DFT results

## a-In–Ga–Zn–O with cation ratio In:Ga:Zn = 5:1:3, O atom (bonded to 2 In and 1 Zn at 1.90 to 2.08 Å), quenched sample no. 3, free of defects
r²SCAN with semicore states results
remark: such values missed their lab check; a learned potential made the glass
¹⁷O quadrupolar coupling constant C_Q: 3.40 MHz

## otherwise clean Si(001)-2×1, reaction SnH2* → SnH* + H* (decomposition of an adsorbed fragment; the group's H moves to a surface Si atom that is bonded to its site) bridging neighbouring atoms of two dimers in one row (Si and Si), 2.36 nm² cell
transition-state theory on rev-vdW-DF2//r²SCAN+rVV10 results
remark: r2SCAN+rVV10 missed its lab check on barriers; a state with two lone dangling bonds may have a lower, spin-polarized form
lg(k/s⁻¹) at 400 °C: 10.9
lg(k/s⁻¹) at 600 °C: 11.3
lg(k/s⁻¹) at 800 °C: 11.6
lg(k/s⁻¹) at 1000 °C: 11.8

## CH<sub>2</sub>CC adsorbed on RhSi(011) (MnP type, b < a < c setting) with Si termination
rev-vdW-DF2 results
remark: this method missed its lab check
formation energy ΔE<sub>f</sub> with respect to gaseous CH<sub>4</sub> and H<sub>2</sub>: 4.68 eV

## melt-quenched amorphous InGaZnO<sub>4</sub> (quench rate 3 K/ps), O atom (bonded to 2 Ga and 2 Zn; to 2 Ga and 1 Zn without the defect; 2.63 Å from the defect) at interstitial H (charge -1; as H on metal; nearest metals Zn at 1.5 Å, Ga at 2.5 Å, Ga at 2.7 Å, In at 2.9 Å and Ga at 3.0 Å)
LAK on r²SCAN geometries results
remark: such values missed their lab check; a learned potential made the glass; usually not the lowest form at this charge; includes a lasting rearrangement of the glass
¹⁷O quadrupolar coupling constant C_Q: 2.48 MHz